## GeTiO4 (space group Cc)
r²SCAN+D3(BJ) results
formation energy: -2.44 eV atom⁻¹

## hexagonal TaNiSi (space group P-6m2, no. 187)
MACE-MPA-0 (machine-learned potential) results
formation energy: -0.56 eV atom⁻¹

## orthorhombic Sc2Cd (space group Cmcm, no. 63)
HSE06 hybrid DFT results
formation energy: -0.23 eV atom⁻¹

## rhombohedral B6C (space group R-3m, no. 166)
DFT-LDA results
remark: doubtful: it includes the strain energy of another functional's geometry
formation energy: 0.00 eV atom⁻¹

## rhombohedral NaFeO3 (space group R-3c, no. 167)
DFT (PBEsol) results
remark: not the ground state
formation energy: -1.23 eV atom⁻¹

## orthorhombic Hf6W3PdAu2 (space group Cmmm, no. 65)
r²SCAN+D3(BJ) results
formation energy: -0.30 eV atom⁻¹

## trigonal Ca2MgS3 (space group P-3m1, no. 164)
r2SCAN meta-GGA results
formation energy: -2.17 eV atom⁻¹

## rhombohedral In3Ga3Al2Sb8 (space group R3m, no. 160)
r2SCAN meta-GGA results
formation energy: -0.22 eV atom⁻¹

## tetragonal BeZnSn2As4 (space group I-4, no. 82)
r2SCAN meta-GGA results
formation energy: -0.26 eV atom⁻¹

## D022 TaPt3 (space group I4/mmm, no. 139)
r²SCAN+rVV10 results
formation energy: -0.76 eV atom⁻¹

## cubic ordered Rb0.5K0.5Br (space group Fm-3m, no. 225)
DFT-LDA results
formation energy: -1.98 eV atom⁻¹

## orthorhombic ordered Sc0.625Al0.375N (space group Immm, no. 71)
HSE06 hybrid DFT results
formation energy: -1.68 eV atom⁻¹

## trigonal Hf2SSeTe2 (space group P3m1, no. 156)
HSE06+D3(BJ) results
formation energy: -1.33 eV atom⁻¹

## rhombohedral Sr2PtPd3 (space group R-3m, no. 166)
HSE06 hybrid DFT results
formation energy: -0.80 eV atom⁻¹

## rhombohedral MgCd3Pb2O8 (space group R-3m, no. 166)
PBEsol+D3(BJ) results
remark: doubtful: it includes the strain energy of another functional's geometry
formation energy: -1.25 eV atom⁻¹

## rhombohedral ordered Sr0.5Ca0.5S (space group R-3m, no. 166)
DFT (PBEsol) results
formation energy: -2.21 eV atom⁻¹

## GaAl4N2As3 (space group I-4m2)
vdW-DF2 results
remark: doubtful: it includes the strain energy of another functional's geometry
formation energy: -0.62 eV atom⁻¹

## orthorhombic CaZnVO4 (space group Imma, no. 74)
SOGGA results
formation energy: -2.20 eV atom⁻¹

## As3AlN4 (space group R3m)
HSE06 hybrid DFT results
formation energy: 0.28 eV atom⁻¹

## orthorhombic Nb3VC2N2 (space group Pmm2, no. 25)
DFT (PBEsol) results
formation energy: -0.88 eV atom⁻¹

## orthorhombic Na4Be4As3P (space group Imm2, no. 44)
DFT (PBEsol) results
formation energy: -0.39 eV atom⁻¹

## rhombohedral Hg7S3SeTe3 (space group R3m, no. 160)
HSE06 hybrid DFT results
formation energy: -0.23 eV atom⁻¹

## tetragonal InGa2 (space group I4/mmm, no. 139)
r²SCAN+SOC results
formation energy: 0.12 eV atom⁻¹

## tetragonal zinc indium selenide (space group P-42m, no. 111)
r2SCAN meta-GGA results
formation energy: -0.75 eV atom⁻¹